1. clean anatase TiO$_{2}$(101), surface Ti atom (bonded to 5 O, and to O of the adsorbate; 0.9 Å below the adsorbate-free surface's top heavy atom; one of 2 alike) beside intact adsorbed Mo(CO)6, θ = 0.86 nm⁻²: HSE06 ΔSCF on r²SCAN+rVV10 geometries (remark: its lab check passed, but had no case like this; less sure, as electrons probably drifted into a level that the hole pulls down; less sure for a transition metal in a compound) Ti 2p3/2 core-level shift with respect to the substrate line -0.17 eV